Simulation summary

According to PBE0-D3(BJ)/SMD//B3LYP-D4, the scission of the germanium–oxygen bond in GeF3-OSiH3 (a molecular model for the oxide of SiGe) by H3PO4 in water (3 additional explicit H₂O, etchant at 1 mol L⁻¹, associative reaction path) (remark: this method missed its lab check) has a ΔG of the first intermediate (adduct) vs. separated reactants at 25 °C of -25.7 kJ/mol, a relative free energy of TS2 at 25 °C (Ge-O bond formation, separated reactants taken as zero) of -13.4 kJ/mol, a Gibbs energy ΔG of the 2nd intermediate (addition complex) relative to the infinitely separated reactants at 25 °C of -44.6 kJ/mol, a Gibbs free energy of the third intermediate (adduct) relative to the separated reactants at 25 °C of -38.0 kJ/mol, a ΔG(isolated reactants → H-transfer TS4) at 25 °C of -26.9 kJ/mol and a G(INT4, adduct) − G(separated reactants) at 25 °C of -29.4 kJ/mol.